Calculated properties

| Crystal | System | Functional | Remark | ¹⁷O quadrupolar coupling constant C_Q [MHz] |
|---|---|---|---|---|
| amorphous InGaZnO4 of low density (5.53 g/cm³) | O atom (bonded to 1 In, 1 Ga and 1 Zn; 3.21 Å from the defect) at interstitial H (charge +1; as a hydroxyl; nearest metals In at 2.6 Å, In at 2.6 Å, Zn at 2.8 Å, Ga at 3.0 Å and Ga at 3.0 Å) | LAK on r²SCAN geometries | such values missed their lab check; a learned potential made the glass | 4.54 |